Simulation summary

Crystal & Symmetry & Case & Functional & Remark & Defect formation energy [eV] \\
\hline
rhombohedral BiSbSeTe2 & R3m, No. 160 & point defect Te(i)×, relative to the pure elements, supercell of 35 atoms & DFT (LDA) & doubtful: it includes the strain energy of another functional's geometry & 2.50 \\
trigonal GaAl2P3 & P3m1, No. 156 & point defect Al(P)× (next to 4 Al), relative to the pure elements, supercell of 24 atoms & PBEsol+D3(BJ) & doubtful: it includes the strain energy of another functional's geometry & 3.87 \\
Pb2MoWO8 & I-4 & neutral Pb vacancy (site 2 of 2), 24-atom cell, from the pure elements & DFT-PBEsol & - & 4.97 \\
orthorhombic Sn3MgO4 & Pmm2, No. 25 & point defect V(Sn)× (site 1 of 2), relative to the pure elements, supercell of 32 atoms & PBEsol+D3(BJ) & doubtful: it includes the strain energy of another functional's geometry & 3.71 \\
rhombohedral Sn2AuIrZr2 & R3m, No. 160 & point defect V(Sn)× (10-fold site), relative to the pure elements, supercell of 24 atoms & r²SCAN+SOC & doubtful: it includes the strain energy of another functional's geometry & 4.42 \\
orthorhombic perovskite NbKO3 & - & point defect V(O)× (site 2 of 2), biaxially strained by -1% in the (100) plane, supercell of 30 atoms, pure-element chemical potentials & MACE-MPA-0 (machine-learned potential) & - & 4.36 \\
monoclinic Ti2ZrHfSi8 & Cm, No. 8 & point defect Hf(i)×, relative to the pure elements, supercell of 24 atoms & vdW-DF-cx & doubtful: it includes the strain energy of another functional's geometry & 4.21 \\
monoclinic SnGeSSe & Pm, No. 6 & point defect V(S)× (next to 3 Ge), relative to the pure elements, supercell of 32 atoms & rev-vdW-DF2 & - & 2.44 \\